Calculated properties

MnPPd$_{5}$ (P4/mmm, no. 123) by DFT-PBEsol -> calculated energy gap 0.00 eV
BiLuO$_{4}$ (P2$_{1}$/c, no. 14), +1% strain applied along the [001] axis by DFT-HSE06 -> calculated energy gap 2.36 eV
Ba6InBiSb (P-6) by HSE12s -> calculated energy gap 0.00 eV
AgAlCdTe$_{3}$ (Cm, no. 8), biaxially strained by +1.6% in the (001) plane, cell otherwise fixed by evGW@r²SCAN -> calculated energy gap 1.53 eV